Relaxed structures from a DFT study of Ru at the coincidence interface of Ir(111) with Ta-terminated WC-type TaN(0001)

They can include metastable forms and reference structures, such as a clean host or a free molecule. Learned potentials proposed many of the starting structures, and made any amorphous part.

A periodic cell (Ir95N39RuTa52), relaxed in r2SCAN with the first 42 atoms held:
187
Lattice="10.8748 0 0 -5.4374 9.4178 0 -5.4374 3.1393 24.319" pbc="T T T"
N 0.795 2.905 20.418
N 3.692 3.577 20.423
N -1.303 5.081 20.423
N 1.629 5.771 20.401
N -6.347 6.482 20.418
N -0.437 7.926 20.418
N 2.497 8.655 20.423
N -4.267 4.31 20.462
N -3.405 7.219 20.454
N -5.475 9.406 20.454
N -2.546 10.105 20.454
N 0.405 10.814 20.462
N -7.564 11.607 20.462
Ta 5.283 3.018 21.908
Ta -2.583 3.983 21.908
Ta 0.355 4.648 21.879
Ta 3.238 5.229 21.879
Ta -4.751 5.972 21.906
Ta -1.693 6.804 21.905
Ta 1.294 7.435 21.879
Ta -6.691 8.131 21.905
Ta -3.809 8.91 21.89
Ta -0.793 9.563 21.906
Ta -8.689 10.312 21.908
Ta -5.882 11.196 21.906
Ta -3.043 11.796 21.905
Ir 1.629 5.771 24.042
Ir 0.355 3.316 24.122
Ir 3.125 3.526 24.098
Ir -1.063 5.597 24.098
Ir -6.483 5.896 24.122
Ir -5.123 8.137 24.125
Ir 0.139 8.101 24.122
Ir -8.05 8.189 24.098
Ir -2.482 8.158 24.125
Ir -3.821 10.435 24.125
Ir -3.694 5.772 24.177
Ir -6.584 10.38 24.177
Ir -1.148 10.579 24.177
Ir -2.432 3.304 24.312
Ir -5.079 3.487 24.312
Ir -9.352 10.521 24.312
Ir 3.026 1.806 2.132
Ir 5.731 1.825 2.096
Ir 0.285 1.899 2.137
Ir 8.43 1.879 2.096
Ir -1.121 4.218 2.1
Ir 1.65 4.2 2.089
Ir 4.346 4.168 2.101
Ir 7.035 4.189 2.095
Ir -2.504 6.542 2.129
Ir 0.256 6.538 2.089
Ir 5.653 6.544 2.138
Ir 2.978 6.575 2.089
Ir -1.054 8.871 2.138
Ir 1.657 8.927 2.101
Ir 4.363 8.964 2.131
Ir -3.809 8.911 2.201
Ir 4.36 1.049 4.332
Ir -1.086 1.082 4.33
Ir 7.077 1.057 4.314
Ir -2.452 3.43 4.314
Ir 0.27 3.441 4.317
Ir 2.982 3.417 4.326
Ir 5.697 3.409 4.308
Ir -3.829 5.765 4.329
Ir -1.088 5.776 4.323
Ir 1.627 5.77 4.309
Ir 4.324 5.762 4.321
Ir 0.286 8.111 4.323
Ir 2.988 8.12 4.324
Ir 1.63 1.075 4.359
Ir -5.179 8.121 4.358
Ir -2.441 8.115 4.351
Ir -1.092 2.627 6.53
Ir 4.32 2.647 6.536
Ir 7.063 2.632 6.508
Ir -2.426 4.995 6.528
Ir 5.71 4.986 6.529
Ir -3.798 7.341 6.548
Ir -5.176 9.689 6.549
Ir 0.264 9.7 6.531
Ir 2.981 9.671 6.528
Ir 1.62 2.644 6.566
Ir 0.277 4.988 6.562
Ir 2.979 4.993 6.563
Ir -1.073 7.348 6.554
Ir 1.623 7.332 6.564
Ir 4.341 7.321 6.554
Ir -2.453 9.716 6.561
Ir 8.411 1.797 8.7
Ru 2.958 1.859 8.737
Ir 5.659 1.883 8.7
Ir 4.354 4.234 8.748
Ir 7.112 4.213 8.697
Ir -2.425 6.577 8.745
Ir 4.351 8.879 8.746
Ir 0.258 1.808 8.768
Ir -1.063 4.168 8.751
Ir 1.644 4.188 8.794
Ir 0.259 6.547 8.794
Ir 2.984 6.566 8.794
Ir 5.749 6.558 8.768
Ir -3.805 8.921 8.751
Ir 1.582 8.902 8.752
Ir -1.12 8.957 8.77
Ir -2.423 3.32 10.876
Ir 5.766 3.492 10.874
Ir 1.524 10.499 10.879
Ir -3.694 5.74 11.006
Ir -6.615 10.393 11.007
Ir -3.848 10.464 11.048
Ir -1.132 10.599 10.998
Ir 0.336 3.356 11.06
Ir 3.074 3.528 11.07
Ir -1.044 5.633 11.085
Ir 4.363 5.862 11.061
Ir -5.134 8.104 11.057
Ir 0.179 8.096 11.063
Ir -2.45 8.171 11.057
Ir 2.841 8.153 11.086
Ir 1.627 5.771 11.184
Ta -0.447 1.773 13.286
Ta 2.402 2.372 13.288
Ta 5.296 3.023 13.285
Ta -2.582 3.98 13.284
Ta 0.347 4.65 13.325
Ta 3.244 5.223 13.325
Ta -4.741 5.976 13.287
Ta -1.697 6.808 13.291
Ta 1.299 7.444 13.326
Ta 4.189 8.139 13.291
Ta -3.806 8.914 13.282
Ta -0.791 9.572 13.284
Ta 2.182 10.319 13.286
N -2.12 2.186 14.737
N -4.263 4.318 14.737
N -3.405 7.223 14.733
N -5.473 9.407 14.734
N -2.545 10.105 14.733
N 0.401 10.813 14.737
N 0.797 2.903 14.776
N 3.697 3.576 14.774
N -1.304 5.081 14.775
N 1.63 5.772 14.796
N 4.53 6.484 14.777
N -0.438 7.93 14.777
N 2.498 8.659 14.775
Ta 2.469 2.384 16.163
Ta 5.393 3.104 16.159
Ta -2.562 3.847 16.159
Ta 0.371 4.57 16.177
Ta 3.3 5.282 16.177
Ta -4.657 6.009 16.162
Ta -1.724 6.74 16.164
Ta 1.218 7.463 16.177
Ta -6.73 8.192 16.165
Ta -3.808 8.911 16.154
Ta -0.87 9.627 16.161
Ta 2.059 10.365 16.16
Ta -5.896 11.097 16.162
N 0.794 2.873 17.597
N 3.724 3.583 17.598
N -4.235 4.318 17.598
N -1.314 5.051 17.598
N 1.629 5.771 17.599
N -6.317 6.497 17.598
N -3.398 7.22 17.595
N -0.463 7.945 17.597
N 2.477 8.68 17.598
N -5.478 9.401 17.595
N -2.548 10.111 17.595
N 0.383 10.837 17.598
N -7.572 11.577 17.598
Ta 5.392 3.103 19.037
Ta -2.564 3.847 19.037
Ta 0.369 4.57 19.021
Ta 3.299 5.281 19.022
Ta -4.657 6.008 19.032
Ta -1.725 6.739 19.03
Ta 1.219 7.463 19.022
Ta -6.73 8.192 19.03
Ta -3.809 8.911 19.032
Ta -0.871 9.627 19.032
Ta -8.816 10.364 19.037
Ta -5.897 11.097 19.032
Ta -2.97 11.8 19.029

A periodic cell (Ir95N39RuTa52), relaxed in r2SCAN with the first 42 atoms held:
187
Lattice="10.8748 0 0 -5.4374 9.4178 0 -5.4374 3.1393 24.319" pbc="T T T"
N 0.795 2.905 20.418
N 3.692 3.577 20.423
N -1.303 5.081 20.423
N 1.629 5.771 20.401
N -6.347 6.482 20.418
N -0.437 7.926 20.418
N 2.497 8.655 20.423
N -4.267 4.31 20.462
N -3.405 7.219 20.454
N -5.475 9.406 20.454
N -2.546 10.105 20.454
N 0.405 10.814 20.462
N -7.564 11.607 20.462
Ta 5.283 3.018 21.908
Ta -2.583 3.983 21.908
Ta 0.355 4.648 21.879
Ta 3.238 5.229 21.879
Ta -4.751 5.972 21.906
Ta -1.693 6.804 21.905
Ta 1.294 7.435 21.879
Ta -6.691 8.131 21.905
Ta -3.809 8.91 21.89
Ta -0.793 9.563 21.906
Ta -8.689 10.312 21.908
Ta -5.882 11.196 21.906
Ta -3.043 11.796 21.905
Ir 1.629 5.771 24.042
Ir 0.355 3.316 24.122
Ir 3.125 3.526 24.098
Ir -1.063 5.597 24.098
Ir -6.483 5.896 24.122
Ir -5.123 8.137 24.125
Ir 0.139 8.101 24.122
Ir -8.05 8.189 24.098
Ir -2.482 8.158 24.125
Ir -3.821 10.435 24.125
Ir -3.694 5.772 24.177
Ir -6.584 10.38 24.177
Ir -1.148 10.579 24.177
Ir -2.432 3.304 24.312
Ir -5.079 3.487 24.312
Ir -9.352 10.521 24.312
Ir 3.028 1.807 2.131
Ir 5.733 1.827 2.096
Ir 0.286 1.901 2.136
Ir 8.431 1.881 2.096
Ir -1.118 4.219 2.102
Ir 1.652 4.201 2.089
Ir 4.348 4.169 2.101
Ir 7.037 4.191 2.097
Ir -2.503 6.544 2.131
Ir 0.258 6.539 2.09
Ir 5.655 6.544 2.138
Ir 2.979 6.576 2.088
Ir -1.052 8.872 2.138
Ir 1.658 8.928 2.1
Ir 4.364 8.965 2.13
Ir -3.808 8.912 2.2
Ir 4.364 1.049 4.331
Ir -1.083 1.083 4.329
Ir 7.08 1.057 4.314
Ir -2.449 3.432 4.314
Ir 0.275 3.44 4.316
Ir 2.984 3.42 4.325
Ir 5.697 3.41 4.313
Ir -3.826 5.767 4.33
Ir -1.084 5.777 4.326
Ir 1.63 5.773 4.31
Ir 4.326 5.765 4.322
Ir 0.289 8.111 4.324
Ir 2.993 8.123 4.319
Ir 1.632 1.076 4.356
Ir -5.177 8.122 4.357
Ir -2.44 8.12 4.352
Ir -1.089 2.63 6.531
Ir 7.069 2.633 6.508
Ir 4.328 2.652 6.528
Ir -2.421 4.997 6.529
Ir 5.714 4.99 6.531
Ir -3.794 7.34 6.549
Ir -5.174 9.69 6.549
Ir -2.45 9.707 6.548
Ir 0.268 9.7 6.53
Ir 2.983 9.67 6.526
Ir 1.615 2.652 6.553
Ir 0.281 4.997 6.571
Ir 2.981 4.997 6.564
Ir -1.061 7.343 6.566
Ir 1.624 7.331 6.572
Ir 4.341 7.323 6.553
Ir 8.414 1.8 8.698
Ir 2.96 1.864 8.745
Ir 5.671 1.886 8.698
Ir 7.118 4.218 8.699
Ir -2.411 6.576 8.747
Ir -3.806 8.911 8.75
Ir 4.35 8.88 8.745
Ir 0.251 1.813 8.768
Ir -1.056 4.182 8.751
Ir 1.637 4.212 8.795
Ir 4.361 4.246 8.752
Ru 0.26 6.554 8.785
Ir 2.978 6.57 8.795
Ir 5.753 6.561 8.769
Ir -1.109 8.942 8.767
Ir 1.581 8.895 8.753
Ir -2.414 3.325 10.876
Ir 5.775 3.496 10.878
Ir 1.534 10.504 10.874
Ir -3.686 5.744 11.01
Ir 0.19 8.102 11.045
Ir -6.611 10.395 11.005
Ir -1.12 10.599 11.005
Ir 0.34 3.361 11.06
Ir 3.085 3.532 11.086
Ir -1.038 5.641 11.072
Ir 4.367 5.867 11.063
Ir -5.128 8.105 11.056
Ir -2.441 8.17 11.059
Ir 2.845 8.155 11.084
Ir -3.844 10.466 11.056
Ir 1.632 5.773 11.174
Ta -0.45 1.77 13.286
Ta 2.397 2.372 13.291
Ta 5.289 3.018 13.286
Ta -2.589 3.971 13.285
Ta 0.345 4.649 13.324
Ta 3.241 5.222 13.325
Ta -4.744 5.972 13.287
Ta -1.702 6.802 13.29
Ta 1.294 7.441 13.323
Ta 4.187 8.136 13.291
Ta -3.81 8.911 13.283
Ta -0.801 9.569 13.286
Ta 2.178 10.315 13.284
N -2.123 2.183 14.736
N -4.268 4.315 14.737
N -3.408 7.219 14.733
N -5.475 9.405 14.734
N -2.548 10.103 14.734
N 0.396 10.81 14.737
N 0.794 2.901 14.777
N 3.694 3.575 14.775
N -1.307 5.077 14.774
N 1.627 5.77 14.796
N 4.528 6.482 14.777
N -0.442 7.925 14.777
N 2.494 8.656 14.774
Ta 2.466 2.382 16.165
Ta 5.39 3.102 16.16
Ta -2.565 3.845 16.159
Ta 0.368 4.568 16.177
Ta 3.297 5.281 16.177
Ta -4.659 6.007 16.162
Ta -1.727 6.737 16.164
Ta 1.216 7.461 16.177
Ta -6.733 8.191 16.164
Ta -3.81 8.909 16.154
Ta -0.873 9.625 16.162
Ta 2.056 10.363 16.159
Ta -5.899 11.095 16.162
N 0.792 2.872 17.598
N 3.723 3.582 17.598
N -4.237 4.316 17.598
N -1.315 5.05 17.598
N 1.628 5.77 17.599
N -6.319 6.496 17.598
N -3.4 7.218 17.595
N -0.465 7.943 17.597
N 2.475 8.678 17.598
N -5.479 9.4 17.596
N -2.55 10.11 17.596
N 0.381 10.836 17.598
N -7.574 11.575 17.598
Ta 5.391 3.102 19.037
Ta -2.565 3.846 19.037
Ta 0.368 4.57 19.021
Ta 3.298 5.281 19.022
Ta -4.658 6.008 19.032
Ta -1.726 6.739 19.03
Ta 1.218 7.462 19.022
Ta -6.731 8.191 19.03
Ta -3.809 8.91 19.032
Ta -0.872 9.626 19.032
Ta -8.817 10.364 19.037
Ta -5.898 11.096 19.032
Ta -2.971 11.8 19.03

A periodic cell (Ir95N39RuTa52), relaxed in r2SCAN with the first 42 atoms held:
187
Lattice="10.8748 0 0 -5.4374 9.4178 0 -5.4374 3.1393 24.319" pbc="T T T"
N 0.795 2.905 20.418
N 3.692 3.577 20.423
N -1.303 5.081 20.423
N 1.629 5.771 20.401
N -6.347 6.482 20.418
N -0.437 7.926 20.418
N 2.497 8.655 20.423
N -4.267 4.31 20.462
N -3.405 7.219 20.454
N -5.475 9.406 20.454
N -2.546 10.105 20.454
N 0.405 10.814 20.462
N -7.564 11.607 20.462
Ta 5.283 3.018 21.908
Ta -2.583 3.983 21.908
Ta 0.355 4.648 21.879
Ta 3.238 5.229 21.879
Ta -4.751 5.972 21.906
Ta -1.693 6.804 21.905
Ta 1.294 7.435 21.879
Ta -6.691 8.131 21.905
Ta -3.809 8.91 21.89
Ta -0.793 9.563 21.906
Ta -8.689 10.312 21.908
Ta -5.882 11.196 21.906
Ta -3.043 11.796 21.905
Ir 1.629 5.771 24.042
Ir 0.355 3.316 24.122
Ir 3.125 3.526 24.098
Ir -1.063 5.597 24.098
Ir -6.483 5.896 24.122
Ir -5.123 8.137 24.125
Ir 0.139 8.101 24.122
Ir -8.05 8.189 24.098
Ir -2.482 8.158 24.125
Ir -3.821 10.435 24.125
Ir -3.694 5.772 24.177
Ir -6.584 10.38 24.177
Ir -1.148 10.579 24.177
Ir -2.432 3.304 24.312
Ir -5.079 3.487 24.312
Ir -9.352 10.521 24.312
Ir 3.026 1.803 2.131
Ir 5.732 1.822 2.096
Ir 0.285 1.896 2.138
Ir 8.43 1.876 2.096
Ir -1.12 4.215 2.104
Ir 1.65 4.197 2.09
Ir 4.347 4.165 2.101
Ir 7.035 4.187 2.097
Ir -2.504 6.54 2.131
Ir 0.256 6.535 2.089
Ir 5.654 6.54 2.137
Ir 2.978 6.573 2.089
Ir -1.054 8.867 2.138
Ir 1.657 8.924 2.1
Ir 4.363 8.961 2.131
Ir -3.809 8.908 2.201
Ir 4.361 1.043 4.331
Ir -1.087 1.077 4.331
Ir 7.077 1.051 4.314
Ir -2.453 3.425 4.312
Ir 0.272 3.435 4.322
Ir 2.983 3.413 4.325
Ir 5.695 3.403 4.313
Ir -3.829 5.76 4.33
Ir -1.087 5.77 4.322
Ir 1.628 5.766 4.309
Ir 4.325 5.758 4.321
Ir 0.287 8.106 4.322
Ir 2.989 8.115 4.325
Ir 1.629 1.07 4.358
Ir -5.18 8.116 4.358
Ir -2.441 8.113 4.357
Ir -1.095 2.621 6.532
Ir 4.327 2.642 6.529
Ir 7.066 2.625 6.507
Ir -2.425 4.987 6.529
Ir 5.712 4.981 6.531
Ir -3.798 7.332 6.549
Ir -1.071 7.336 6.549
Ir -5.177 9.683 6.55
Ir 0.262 9.692 6.532
Ir 2.98 9.664 6.529
Ir 1.613 2.642 6.554
Ir 0.276 4.982 6.565
Ir 2.979 4.987 6.564
Ir 1.624 7.325 6.564
Ir 4.34 7.315 6.554
Ir -2.452 9.699 6.551
Ir 8.407 1.788 8.704
Ir 5.66 1.869 8.708
Ir 4.36 4.235 8.75
Ir 7.111 4.205 8.7
Ir -2.426 6.57 8.749
Ir 4.349 8.871 8.748
Ir 0.247 1.801 8.771
Ir 2.96 1.851 8.756
Ir -1.066 4.162 8.754
Ir 1.639 4.19 8.797
Ir 0.257 6.541 8.796
Ir 2.984 6.56 8.797
Ir 5.75 6.551 8.769
Ir -3.811 8.904 8.753
Ir -1.119 8.946 8.783
Ir 1.583 8.894 8.752
Ir -2.423 3.309 10.882
Ir 5.766 3.471 10.873
Ir 1.515 10.484 10.881
Ir -3.694 5.729 11.01
Ir -6.615 10.383 11.012
Ru -1.128 10.589 10.995
Ir 0.336 3.35 11.066
Ir 3.083 3.508 11.077
Ir -1.045 5.625 11.089
Ir 4.367 5.847 11.058
Ir -5.132 8.095 11.059
Ir 0.18 8.087 11.064
Ir 2.845 8.141 11.083
Ir -2.446 8.168 11.063
Ir -3.842 10.46 11.053
Ir 1.627 5.764 11.187
Ta -0.45 1.776 13.287
Ta 2.397 2.375 13.291
Ta 5.296 3.032 13.286
Ta -2.581 3.987 13.285
Ta 0.346 4.654 13.327
Ta 3.244 5.225 13.324
Ta -4.739 5.987 13.287
Ta -1.694 6.812 13.291
Ta 1.3 7.446 13.325
Ta 4.188 8.147 13.291
Ta -3.805 8.922 13.281
Ta -0.786 9.583 13.264
Ta 2.185 10.327 13.286
N -2.12 2.191 14.739
N -4.262 4.324 14.737
N -3.403 7.227 14.733
N -5.473 9.412 14.734
N -2.547 10.109 14.73
N 0.402 10.821 14.732
N 0.795 2.906 14.779
N 3.696 3.58 14.773
N -1.304 5.085 14.777
N 1.63 5.775 14.797
N 4.53 6.489 14.777
N -0.438 7.933 14.773
N 2.497 8.665 14.774
Ta 2.469 2.387 16.164
Ta 5.393 3.108 16.159
Ta -2.562 3.852 16.16
Ta 0.371 4.574 16.178
Ta 3.3 5.286 16.177
Ta -4.657 6.013 16.162
Ta -1.724 6.744 16.163
Ta 1.218 7.467 16.176
Ta -6.731 8.196 16.164
Ta -3.808 8.915 16.153
Ta -0.87 9.631 16.156
Ta 2.058 10.369 16.159
Ta -5.897 11.101 16.163
N 0.794 2.875 17.598
N 3.725 3.585 17.598
N -4.235 4.321 17.598
N -1.313 5.054 17.599
N 1.63 5.774 17.599
N -6.317 6.5 17.598
N -3.398 7.223 17.595
N -0.463 7.948 17.596
N 2.477 8.682 17.598
N -5.478 9.404 17.595
N -2.548 10.113 17.594
N 0.382 10.84 17.596
N -7.572 11.579 17.598
Ta 5.392 3.104 19.036
Ta -2.564 3.849 19.037
Ta 0.369 4.571 19.022
Ta 3.299 5.282 19.021
Ta -4.657 6.01 19.032
Ta -1.725 6.741 19.029
Ta 1.219 7.464 19.021
Ta -6.73 8.193 19.03
Ta -3.808 8.912 19.032
Ta -0.871 9.628 19.03
Ta -8.816 10.366 19.036
Ta -5.897 11.098 19.033
Ta -2.97 11.802 19.029

A slab (Ir96N39RuTa52, net moment 0.2 μB), relaxed in r2SCAN with the first 42 atoms held:
188
Lattice="10.8748 0 0 -5.4374 9.4178 0 0 0 34.94" pbc="T T F"
N 0.794 2.904 13.614
N 3.691 3.576 13.62
N -1.304 5.081 13.62
N 1.628 5.771 13.597
N 4.528 6.481 13.614
N -0.437 7.926 13.614
N 2.497 8.654 13.62
N 2.89 0.687 13.651
N 5.841 1.395 13.658
N 8.748 2.189 13.658
N 6.608 4.309 13.658
N -3.405 7.219 13.651
N 5.399 9.405 13.651
Ta 4.644 0.145 15.103
Ta 7.623 0.894 15.105
Ta -0.446 1.777 15.103
Ta 2.394 2.377 15.102
Ta 5.282 3.017 15.105
Ta 8.292 3.983 15.105
Ta 0.354 4.648 15.075
Ta 3.237 5.228 15.075
Ta 6.123 5.971 15.103
Ta -1.693 6.804 15.102
Ta 1.293 7.435 15.075
Ta 4.184 8.131 15.102
Ta -3.809 8.91 15.086
Ir 1.628 5.771 17.238
Ir 1.616 1.017 17.322
Ir 0.355 3.316 17.318
Ir 3.124 3.526 17.295
Ir -1.064 5.597 17.295
Ir 4.391 5.895 17.318
Ir 0.139 8.101 17.318
Ir 5.751 8.137 17.322
Ir -2.483 8.158 17.322
Ir 2.824 8.189 17.295
Ir 9.727 0.962 17.374
Ir 4.289 1.16 17.374
Ir 7.18 5.771 17.374
Ir 6.96 1.103 17.509
Ir 8.442 3.304 17.509
Ir 5.795 3.487 17.509
Ru 5.395 9.396 4.696
Ta 4.591 0.226 6.505
Ta 7.496 0.938 6.498
Ta -0.465 1.659 6.479
Ta 2.457 2.381 6.495
Ta 5.393 3.113 6.505
Ta 8.295 3.864 6.506
Ta 0.377 4.585 6.504
Ta 3.292 5.252 6.5
Ta 6.226 6.023 6.497
Ta -1.701 6.722 6.508
Ta 1.188 7.454 6.504
Ta 4.145 8.189 6.476
Ta -3.814 8.912 6.479
N 2.901 0.712 7.971
N 5.816 1.42 7.96
N 8.717 2.157 7.973
N 0.806 2.885 7.97
N 3.715 3.592 7.955
N 6.646 4.327 7.96
N -1.305 5.056 7.969
N 1.621 5.764 7.963
N 4.56 6.473 7.968
N -3.389 7.201 7.974
N -0.455 7.942 7.968
N 2.448 8.677 7.97
N 5.393 9.394 7.963
Ta 4.558 0.215 9.36
Ta 7.487 0.943 9.36
Ta -0.463 1.67 9.36
Ta 2.466 2.386 9.355
Ta 5.393 3.112 9.359
Ta 8.318 3.84 9.361
Ta 0.37 4.561 9.355
Ta 3.301 5.286 9.351
Ta 6.225 6.013 9.359
Ta -1.721 6.74 9.361
Ta 1.214 7.461 9.354
Ta 4.137 8.185 9.357
Ta -3.807 8.909 9.362
N 2.887 0.696 10.799
N 5.817 1.422 10.798
N 8.738 2.155 10.8
N 0.792 2.872 10.791
N 3.721 3.588 10.788
N 6.641 4.32 10.798
N -1.308 5.049 10.793
N 1.628 5.769 10.781
N 4.555 6.494 10.789
N -3.396 7.218 10.8
N -0.463 7.944 10.792
N 2.47 8.674 10.791
N 5.394 9.397 10.794
Ta 4.566 0.209 12.231
Ta 7.494 0.945 12.236
Ta -0.461 1.677 12.229
Ta 2.466 2.384 12.226
Ta 5.391 3.104 12.235
Ta 8.312 3.846 12.236
Ta 0.37 4.569 12.213
Ta 3.297 5.281 12.212
Ta 6.218 6.008 12.231
Ta -1.724 6.738 12.227
Ta 1.217 7.461 12.213
Ta 4.142 8.189 12.224
Ta -3.809 8.91 12.232
Ir 0.256 0.257 19.609
Ir 2.977 0.299 19.609
Ir 8.369 0.262 19.647
Ir 1.657 2.651 19.619
Ir 4.362 2.689 19.647
Ir -2.408 4.945 19.648
Ir 0.296 4.965 19.613
Ir 2.992 5.02 19.614
Ir -3.784 7.34 19.609
Ir -1.087 7.307 19.62
Ir 1.597 7.329 19.614
Ir 4.317 7.356 19.619
Ir 5.651 0.264 19.651
Ir -1.049 2.591 19.65
Ir 7.066 2.631 19.712
Ir 5.722 5.043 19.65
Ir 0.289 1.834 21.839
Ir 2.995 1.851 21.842
Ir -1.068 4.182 21.845
Ir 1.645 4.2 21.836
Ir 4.356 4.229 21.845
Ir -2.447 6.55 21.842
Ir 0.262 6.544 21.836
Ir 2.983 6.57 21.836
Ir 5.711 6.579 21.839
Ir -3.807 8.911 21.831
Ir -1.11 8.901 21.84
Ir 1.603 8.903 21.846
Ir 4.343 8.913 21.842
Ir 5.696 1.849 21.861
Ir 8.433 1.836 21.861
Ir 7.075 4.212 21.86
Ir 1.633 1.062 24.075
Ir 4.346 1.057 24.072
Ir 7.066 1.059 24.069
Ir 9.793 1.062 24.071
Ir 0.276 3.417 24.067
Ir 2.991 3.417 24.066
Ir 5.706 3.42 24.069
Ir 8.431 3.417 24.068
Ir -1.089 5.77 24.066
Ir 1.63 5.771 24.057
Ir 4.346 5.777 24.067
Ir 7.064 5.777 24.071
Ir -2.45 8.125 24.076
Ir 0.268 8.122 24.067
Ir 2.988 8.128 24.066
Ir 5.708 8.129 24.075
Ir 0.274 0.279 26.282
Ir 2.99 0.276 26.281
Ir 5.708 0.276 26.278
Ir 8.429 0.278 26.276
Ir -1.085 2.633 26.278
Ir 1.634 2.633 26.279
Ir 4.349 2.632 26.276
Ir 7.068 2.633 26.276
Ir -2.448 4.988 26.276
Ir 0.274 4.986 26.276
Ir 2.99 4.989 26.276
Ir 5.708 4.989 26.278
Ir -3.808 7.342 26.281
Ir -1.089 7.338 26.279
Ir 1.63 7.34 26.276
Ir 4.348 7.344 26.279
Ir 5.71 1.847 28.448
Ir 8.429 1.848 28.448
Ir -1.087 4.201 28.448
Ir 1.634 4.202 28.448
Ir 4.352 4.203 28.448
Ir 7.069 4.203 28.448
Ir 0.271 6.555 28.448
Ir 2.99 6.559 28.448
Ir 1.63 8.912 28.448
Ir 0.274 1.849 28.451
Ir 2.994 1.846 28.452
Ir -2.449 6.556 28.451
Ir 5.708 6.557 28.451
Ir -3.806 8.911 28.453
Ir -1.086 8.909 28.451
Ir 4.35 8.914 28.452
